[PBE] Ti2CoNiSi2 [Pmn21], (100) surface, 5.5 Å film: near-Fermi-level density of states (DOS, window half-width ≈ 0.2 eV) = 1.043 states/eV per atom
[PBE] C54 TiGe2 [Fddd], (001) surface, 10.9 Å film: near-Fermi-level density of states (DOS, window half-width ≈ 0.2 eV) = 0.770 states/eV per atom
[PBEsol] CeAlSi [I41md], (110) facet, 4.4 Å thick film (remark: doubtful): near-Fermi-level density of states (DOS, window half-width ≈ 0.2 eV) = 2.348 states/eV per atom, near-EF spin polarization = 78.16 %
[r2SCAN] HfW [Pm-3m], (110) facet, 9.3 Å thick film: near-Fermi-level density of states (DOS, window half-width ≈ 0.2 eV) = 1.359 states/eV per atom